DFT results

According to r²SCAN+rVV10, an adsorbed platinum cluster of 4 atoms on clean NiAl(110) (most stable horizontal arrangement) has a shortest Pt-Pt distance in the cluster of 2.68 Å, a d_min to surface Al of 2.39 Å, a sum of the Bader charges of the cluster atoms of -4.24 e, a Hirshfeld-partitioned net spin moment on the supported cluster of 0.0 Bohr magnetons and a cluster–support adhesion energy, E_adh (gas-phase cluster fixed in the adsorbed geometry as reference, positive for binding) of 15.03 eV.
According to r²SCAN+rVV10, a 5-atom Pt cluster on hydroxylated monoclinic HfO2(-111), with 2.3 terminal OH and 2.3 bridging OH per nm² (lowest flat-lying form) (remark: the flat form isn't level) has a shortest Pt-Pt distance in the cluster of 2.46 Å, a d_min to surface O of 2.05 Å, a sum of the Bader charges of the cluster atoms of -0.20 e, a Hirshfeld-partitioned net spin moment on the supported cluster of 1.9 Bohr magnetons and a cluster–support adhesion energy, E_adh (gas-phase cluster fixed in the adsorbed geometry as reference, positive for binding) of 7.02 eV.
According to r²SCAN+rVV10, an adsorbed Pt 5-mer on O-modified W(110) (2×1 adlayer, θ = 1/2, threefold-coordinated sites) (most favorable stacked or standing-up configuration) has a shortest Pt-Pt distance in the cluster of 2.53 Å, a d_min to surface W of 2.52 Å, a sum of the Bader charges of the cluster atoms of -1.71 e, a Hirshfeld-partitioned net spin moment on the supported cluster of 0.6 Bohr magnetons and a cluster–support adhesion energy, E_adh (gas-phase cluster fixed in the adsorbed geometry as reference, positive for binding) of 12.42 eV.